Simulation summary

| Crystal | Space group | System | Functional | Remark | Result |
|---|---|---|---|---|---|
| cubic SnSi₃Ge₄ | P4̄3m | - | PW91 | doubtful: it includes the strain energy of another functional's geometry | enthalpy of mixing ΔH_mix from the F4̄3m end members SnGe and SiGe 40.18 meV atom⁻¹ |
| epsilon-InSe | - | Bi_Se (site 1 of 2), 25% Bi | DFT (LDA) | - | calculated HOMO-LUMO energy gap ΔE_HL 0.000 eV |
| In3Ga2AlN6 | P3m1 | - | DFT-r2SCAN | - | calculated largest energy gap near the Fermi level 0.544 eV; calculated HOMO-LUMO energy gap ΔE_HL 0.544 eV |
| rhombohedral InAlGa₂O₆ | R3 | - | DFT (LDA) | - | effective mass of electrons 0.26 m_0 |